First-principles data

Within r2SCAN+rVV10, a bilayer of GaSe-type GaInSe2 (Se-Ga-In-Se from the bottom) on SnSe2 with its upper layer shifted 7/12 of the cell's long diagonal from AbC CaaC stacking (stacking letters from the bottom up, uppercase anions and lowercase cations, common strained lattice, AbC AbbA at a shift of 1/3) (remark: not checked against measurements) is found to have an energy relative to AbC AbbA stacking of 11.68 meV per unit cell, a vertical distance between the nearest atomic planes of adjacent layers of 3.268 angstrom and an electrostatic potential jump from the vacuum below to the vacuum above of -204.7 mV.